| formula | system | method | remark | result |
|---|---|---|---|---|
| TiN (100), bare | reaction C12H28NSi* → CH3* + C11H25NSi* at a full inhibitor layer of (dimethylamino)dimethyl(octyl)silane (bound by SiMe2(nOct)(NMe2) → SiC12H28N* + ½ H2; 1.1 per nm²), 1.78 nm² cell | rev-vdW-DF2//r²SCAN+rVV10 | r2SCAN+rVV10 missed its lab check on layers' densities and losses; the products may lie far above their lowest places | ΔE_rxn (adsorbed products) 1.92 eV |
| a-HfO2 slab with 6.7 surface OH per nm² | reaction O-H* + CoCp2 → O-Co(C5H5)* + CpH (CoCp2 = bis(cyclopentadienyl)cobalt), 1.19 nm² cell | rev-vdW-DF2//r²SCAN+rVV10 | r2SCAN+rVV10 missed its lab check on barriers; a spin crossing wasn't calculated; one patch of a glass that a learned potential made | activation energy from the adsorbed state 1.47 eV; transition-state energy relative to the separated reactants 0.58 eV |
| NiAl (110), bare | methoxo(methyl)bis(methylcyclopentadienyl)hafnium adsorbed, 0.92 nm² cell, gas at 10 Pa | transition-state theory on rev-vdW-DF2//r²SCAN+rVV10 | not checked against measurements | log10 of the equilibrium site occupancy (fraction of sites) by the intact molecule at 250 °C, neglecting reactions -6.6 |
| Si(100)-(2×1), with one H on each dimer atom, carrying the product of Si-H* + Ru(cymene)(chd) → Si-Ru(cymene)(chd·H)* | reaction Ru(cymene)(chd·H)* + H2 → RuH(cymene)* + chd·H2, 1.18 nm² cell | optB88-vdW//r²SCAN+rVV10 | not checked against measurements; the gaseous product is hardly bound there; the precursor's own reaction is doubtful | ΔE_rxn (separated reactants → adsorbed products) -0.26 eV |
| Ge(100) (2×1) reconstructed surface with every dimer atom capped by one H | MoCl5 adsorbed, 1.28 nm² cell | transition-state theory on optB88-vdW//r²SCAN+rVV10 | not checked against measurements; an electron probably moves on adsorption | Arrhenius activation energy of molecular desorption at 250 °C 0.96 eV; log10 of the first-order rate constant for molecular desorption in s⁻¹ at 150 °C 5.4; log10 of the first-order rate constant for molecular desorption in s⁻¹ at 250 °C 7.6; log10 of the first-order rate constant for molecular desorption in s⁻¹ at 350 °C 9.1; log10 of the first-order rate constant for molecular desorption in s⁻¹ at 450 °C 10.1 |
| Ru(0001), with a full layer of H in fcc hollows | reaction Ru(dmbd)(CO)3 → Ru(CO)3* + dmbd* (Ru(dmbd)(CO)3 = tricarbonyl(2,3-dimethylbutadiene)ruthenium), 1.01 nm² cell | r²SCAN+rVV10 | crowded by its periodic images; the saddle may be that of another motion | smallest of the 4 scissile ruthenium–carbon bond distances at the transition state 4.88 angstrom; longest ruthenium–carbon distance in the transition state among the 4 such bonds broken in the reaction 6.12 angstrom; lower limit of the transition-state imaginary frequency 188 cm⁻¹; ΔZPE‡ relative to the separated reactants -0.08 eV |
| bare cubic TaN(100), distorted | reaction Ru(acac)3 → Ru(acac)2* + acac* (Ru(acac)3 = tris(acetylacetonato)ruthenium), 1.54 nm² cell | rev-vdW-DF2//r²SCAN+rVV10 | r2SCAN+rVV10 missed its lab check on barriers; crowded by its periodic images; from a constrained structure, not a true saddle; its electronic state is in doubt; the adsorbed molecule has a nearly broken bond; the ideal slab's distortion is peculiar to this cell | activation energy from the adsorbed state 0.61 eV |
| wurtzite CoO(0001) with 5.7 bridging OH per nm² (a model of cobalt's native oxide), carrying the product of Ru(dmbd)(CO)3 → Ru(dmbd)(CO)2* + CO | reaction Ru(dmbd)(CO)2* + H2 → Ru(dmbd)(CO)(H2)* + CO, 1.40 nm² cell | rev-vdW-DF2//r²SCAN+rVV10 | not checked against measurements; other bonds change too; this method nearly closes the oxide's gap | ΔE_rxn (separated reactants → adsorbed products) 0.46 eV; ΔE, separated reactants → separated products 1.38 eV; ΔE_des (gaseous product) 0.92 eV |
| bare W(110) surface | reaction Al(iBu)3 → Al(iBu)2* + iBu* (Al(iBu)3 = triisobutylaluminium) at a full inhibitor layer of aniline (bound by aniline → C6H6N* + ½ H2; 2.7 per nm²), 1.48 nm² cell, gas at 10 Pa | transition-state theory on r²SCAN+rVV10 | not checked against measurements; an unconfirmed saddle; with estimated vibrations | log₁₀ of the Arrhenius prefactor for the surface reaction starting from the adsorbed state, in s⁻¹, at 250 °C 13.1; log10[k(250 °C)/s⁻¹] for the adsorbed precursor state reacting -16.2 |
| disordered RuO2 layer on Ru(0001), with 3.8 OH per nm² (a model of ruthenium's native oxide) | reaction hexyne → C6H10* (in which its C bonds to the surface's O; hexyne = 3-hexyne), 1.57 nm² cell, gas at 10 Pa | transition-state theory on rev-vdW-DF2//r²SCAN+rVV10 | this method missed its lab check on sticking probabilities; its electronic state is in doubt; one patch of a glass that a learned potential made; with estimated vibrations | log10[k(250 °C)/s⁻¹] for the adsorbed precursor state reacting 6.2 |
| bare Co(0001) | reaction RuCpEt(CO)2 → Ru(C5H5)Et(CO)* + CO* (RuCpEt(CO)2 = dicarbonyl(cyclopentadienyl)(ethyl)ruthenium), 0.84 nm² cell | r²SCAN+rVV10 | - | Ru–C separation at the saddle point for the bond that breaks 2.46 angstrom; lower limit of the transition-state imaginary frequency 72 cm⁻¹ |
| O-precovered Mo(110) (θ = 0.5 ML, threefold hollows, 2×1 structure) | reaction [C4H9S]* + HfCl4 → Cl* + [C4H9S]HfCl3* at a full inhibitor layer of butanethiol (bound by BuSH → C4H9S* + ½ H2; 5.0 per nm²), less one molecule per cell,, 1.82 nm² cell | rev-vdW-DF2//r²SCAN+rVV10 | not checked against measurements; the reference layer relaxed to a lower form | ΔE_rxn (separated reactants → adsorbed products) -1.24 eV; ΔE, separated reactants → separated products 1.62 eV |
| (0001) surface of β-Si3N4 bearing 6.0 chlorine atoms and 6.0 NH groups per square nanometer | reaction N-H* + HfCp(NMe2)3 → N-Hf(C5H5)(NMe2)2* + HNMe2 (HfCp(NMe2)3 = (cyclopentadienyl)tris(dimethylamido)hafnium), 1.50 nm² cell | HSE06-D3(BJ)//r²SCAN+rVV10 | r2SCAN+rVV10 missed its lab check on barriers; a higher saddle may lie on the way; an unconfirmed saddle | activation energy from the adsorbed state 3.39 eV; transition-state energy relative to the separated reactants 2.68 eV |
| amorphous WO3 with 4.1 OH per nm² (a model of tungsten's native oxide), carrying the product of O-H* + MoCp2H2 → O-MoH2(C5H5)* + CpH | reaction MoH2(C5H5)* + H2 → MoH3(C5H5)* + H* (with that H on an atom that held the fragment), 1.46 nm² cell | r²SCAN+rVV10 | an unconfirmed saddle; one patch of a glass that a learned potential made | lower limit of the transition-state imaginary frequency 1189 cm⁻¹; ΔZPE‡ relative to the separated reactants 0.12 eV |
| bare Cu(111) | dimethylbis(methylcyclopentadienyl)hafnium adsorbed on a full inhibitor layer of aniline (bound by aniline → C6H6N* + ½ H2; 5.4 per nm²), less one molecule per cell,, 1.48 nm² cell | transition-state theory on r²SCAN+rVV10 | not checked against measurements; with estimated vibrations | Arrhenius activation energy of molecular desorption at 250 °C 0.57 eV; lg(A/s⁻¹) for desorption of the undissociated molecule, T = 250 °C 18.4; log10 of the first-order rate constant for molecular desorption in s⁻¹ at 150 °C 11.5; log10 of the first-order rate constant for molecular desorption in s⁻¹ at 250 °C 12.8 |
| bare Pt(111) surface | reaction [C4H9S]* + MoCl5 → Cl* + [C4H9S]MoCl4 at a full inhibitor layer of butanethiol (bound by BuSH → C4H9S* + ½ H2; 5.4 per nm²), 1.67 nm² cell | r²SCAN+rVV10 | not checked against measurements | ΔE_rxn (separated reactants → adsorbed products) -1.12 eV |